Calculated properties

Ni₅Fe (#65); EAM (force field); arithmetic mean of the Voigt and Reuss shear moduli: 75.21 GPa; VRH Young's modulus: 196.1 GPa; ν_VRH: 0.304; polycrystalline longitudinal elastic wave velocity v_l: 5.516 km s⁻¹; v_t (polycrystal): 2.928 km s⁻¹; elastic-constant Debye temperature T_D: 437.8 K
SnNiCo₃Y (#10); PET-OMat-S (machine-learned potential); arithmetic mean of the Voigt and Reuss shear moduli: 56.58 GPa; VRH Young's modulus: 145.4 GPa; largest normal-mode wavenumber at the simulation cell's Brillouin-zone center: 295.4 1/cm; mixing energy relative to YNi₄Sn and YCo₄Sn in the Cmmm structure: 22.71 meV per atom; ν_VRH: 0.285; polycrystalline longitudinal elastic wave velocity v_l: 4.858 km s⁻¹
VGeBi (#107); PET-OMAD-S (machine-learned potential); arithmetic mean of the Voigt and Reuss shear moduli: 42.66 GPa; VRH Young's modulus: 110.4 GPa; elastic modulus C11: 165.7 GPa; elastic modulus C12: 88.57 GPa; elastic modulus C13: 61.14 GPa; elastic modulus C33: 97.01 GPa
Al₂GaP₃ (#44); GFN1-xTB (tight binding); arithmetic mean of the Voigt and Reuss shear moduli: 37.85 GPa; VRH Young's modulus: 95.65 GPa; ν_VRH: 0.264; theoretical Vickers hardness (H_v, empirical model): 5.716 GPa; polycrystalline longitudinal elastic wave velocity v_l: 6.538 km s⁻¹; v_t (polycrystal): 3.705 km s⁻¹
Ba2Ca3Ge (R-3m); PET-MAD-S 1.6 (machine-learned potential); arithmetic mean of the Voigt and Reuss shear moduli: 6.19 GPa; VRH Young's modulus: 16.41 GPa; elastic modulus C11: 23.10 GPa; elastic modulus C12: 14.00 GPa; elastic modulus C13: 9.62 GPa; elastic modulus C33: 28.22 GPa
Al4SeS3Cl4 (P1); MACE-MPA-0+D3(BJ) (machine-learned potential); arithmetic mean of the Voigt and Reuss shear moduli: 9.82 GPa; VRH Young's modulus: 24.77 GPa; largest normal-mode wavenumber at the simulation cell's Brillouin-zone center: 544.6 1/cm; mixing energy relative to AlSCl and AlSeCl in the C2/m structure: 0.415 meV per atom; ν_VRH: 0.261
ZnPtLa (#194); SevenNet-l3i5 (machine-learned potential) (remark: doubtful: it relaxed to a cell whose proportions differ from the given one's by over 8%); arithmetic mean of the Voigt and Reuss shear moduli: 12.03 GPa; VRH Young's modulus: 34.49 GPa; elastic modulus C11: 139.4 GPa; elastic modulus C12: 127.7 GPa; elastic modulus C13: 61.97 GPa; elastic modulus C33: 79.91 GPa
Al₆CuBa (#123); PET-OMAD-S (machine-learned potential); arithmetic mean of the Voigt and Reuss shear moduli: 38.04 GPa; VRH Young's modulus: 94.73 GPa; elastic modulus C11: 107.5 GPa; elastic modulus C12: 26.82 GPa; elastic modulus C13: 44.21 GPa; elastic modulus C33: 115.5 GPa